ZrTiBi4 (space group I422) by r2SCAN+rVV10 -> resistivity times mean free path along worst axis 61.0 ×10⁻¹⁶ Ω m²
Ag14InZn (space group No. 38) by r²SCAN -> resistivity times mean free path along worst axis 11.8 ×10⁻¹⁶ Ω m²
Ca2Pt8Si (space group Amm2) by r²SCAN -> resistivity times mean free path along worst axis 27.1 ×10⁻¹⁶ Ω m²
Ba8GaZn2 (space group No. 12) by r²SCAN -> resistivity times mean free path along worst axis 62.9 ×10⁻¹⁶ Ω m², spin polarisation of current -16 %
C2La6NS3 (space group No. 12) by r²SCAN -> resistivity times mean free path along worst axis 40.8 ×10⁻¹⁶ Ω m²
AlGaGe2Sr3 (space group No. 44) by r²SCAN -> resistivity times mean free path along worst axis 368 ×10⁻¹⁶ Ω m²
Al3CuHfIr2Zr2 (space group No. 38) by r²SCAN -> resistivity times mean free path along worst axis 126 ×10⁻¹⁶ Ω m²
HfMo5Ta4 (space group No. 123) by r²SCAN -> resistivity times mean free path along worst axis 10.6 ×10⁻¹⁶ Ω m²
Au2PtSn6 (space group No. 162) by r²SCAN -> resistivity times mean free path along worst axis 16.2 ×10⁻¹⁶ Ω m²
Mo5Nb4W (space group No. 123) by r²SCAN -> resistivity times mean free path along worst axis 9.04 ×10⁻¹⁶ Ω m²
CuNbNiRh (space group No. 119) by r²SCAN -> resistivity times mean free path along worst axis 13.3 ×10⁻¹⁶ Ω m²
Ag5Au2Al (space group Pbam) by r²SCAN -> resistivity times mean free path along worst axis 14.0 ×10⁻¹⁶ Ω m²